DFT results

Q: What does r²SCAN give for hexagonal YMn3GaGe (yttrium manganese gallium germanide) (P-6m2, no. 187)?
A: The magnetic moment is 0.0 μB/atom.

Task: estimate the r²SCAN result for trigonal lithium oxide (Li$_3$O) (P-3m1).
Answer: magnetic moment 0.0 μB/atom

Task: estimate the r²SCAN result for hexagonal titanium cadmium carbide (Ti$_3$CdC$_2$) (P6$_3$/mmc).
Answer: magnetic moment 0.0 μB/atom

Task: estimate the r2SCANh result for triclinic copper nickel fluoride (CuNiF$_7$) (P-1).
Answer: magnetic moment 0.0 μB/atom

Task: estimate the r2SCAN+U+rVV10 result for CuZn9O10 (P1) (remark: the magnetic order is undecided).
Answer: magnetic moment 0.1 μB/atom

Q: What does r²SCAN give for monoclinic titanium indium boride (Ti$_4$In$_3$B$_2$) (Pm) (remark: the magnetic order is undecided)?
A: The magnetic moment is 0.0 μB/atom.

Task: estimate the r²SCAN result for tetragonal FeGeSi (P4/nmm).
Answer: magnetic moment 0.0 μB/atom

Task: estimate the r²SCAN result for LaTiAg6 (P3m1).
Answer: magnetic moment 0.0 μB/atom

Task: estimate the r²SCAN result for trigonal copper manganese telluride (Cu$_2$MnTe$_2$) (P-3m1).
Answer: magnetic moment 0.0 μB/atom

Q: What does r²SCAN give for monoclinic Cu$_2$ZnMn(AsO$_4$)$_2$ (C2/m)?
A: The magnetic moment is 0.0 μB/atom.

Task: estimate the r2SCAN+U result for spinel MnFe$_2$O$_4$.
Answer: magnetic moment 0.7 μB/atom
Measurements on it find a saturation moment per atom of 0.657 μB (spinel, approximate).

Q: What does r²SCAN give for hexagonal hafnium titanium manganese boride (HfTi$_7$MnB$_{18}$) (P6mm) (remark: the magnetic order is undecided)?
A: The magnetic moment is 0.1 μB/atom.

Task: estimate the r²SCAN result for LiNi2IrO6 (R3).
Answer: magnetic moment 0.0 μB/atom

Q: What does r2SCAN+rVV10 give for monoclinic BiAsS$_3$ (P2$_1$/m)?
A: The magnetic moment is 0.0 μB/atom.

Task: estimate the r2SCAN+rVV10 result for trigonal BiTeF (P3m1).
Answer: magnetic moment 0.0 μB/atom

Q: What does r²SCAN give for monoclinic strontium hafnium cobalt phosphide (SrHf$_2$CoP$_4$) (P2$_1$/m) (remark: the magnetic order is undecided)?
A: The magnetic moment is 0.1 μB/atom.

Q: What does r²SCAN give for triclinic barium platinum oxide (BaPt$_2$O$_5$) (P-1)?
A: The magnetic moment is 0.0 μB/atom.

Q: What does r²SCAN give for orthorhombic zinc gallium tin nitride (ZnGa$_2$SnN$_4$) (Pmn2$_1$)?
A: The magnetic moment is 0.0 μB/atom.

Task: estimate the r²SCAN result for Sr2B (P2/m) (remark: the magnetic order is undecided).
Answer: magnetic moment 0.0 μB/atom

Q: What does r²SCAN give for orthorhombic aluminum silicide (Al$_2$Si) (Pmma)?
A: The magnetic moment is 0.0 μB/atom.

Q: What does r2SCAN+U give for monoclinic dysprosium vanadium oxide (DyV$_8$O$_{12}$) (C2/c) (remark: 4f moments left out; the magnetic order is undecided)?
A: The magnetic moment is 0.2 μB/atom.

Task: estimate the GGA-PBEsol result for tetragonal cobalt nickel phosphide (CoNi$_2$P) (I-4).
Answer: magnetic moment 0.0 μB/atom

Task: estimate the r²SCAN result for Ta2Fe4AlSi (P4/mmm).
Answer: magnetic moment 0.0 μB/atom

Task: estimate the r²SCAN result for hexagonal V$_2$CoGeSb (P-6m2).
Answer: magnetic moment 0.0 μB/atom